Computed values

compound  system  theory  remark  activation barrier relative to the adsorbed state [eV]  transition-state energy relative to the separated reactants [eV]  reverse barrier from the adsorbed products [eV]
surface-fluorinated monoclinic ZrO2(-111) (F coverage: 18.0 atoms/nm²)  ligand transfer F* + NbCl5 → Cl* + NbFCl4, which hands Cl to a top Zr atom (originally bonded to 5 F and 3 O), 1.33 nm² cell  rev-vdW-DF2//r2SCAN+rVV10  r2SCAN+rVV10 missed its lab check on barriers; a higher saddle may lie on the way; the starting site has a lower form; the surface is metastable, as it has a lower form  0.50  -0.07  0.03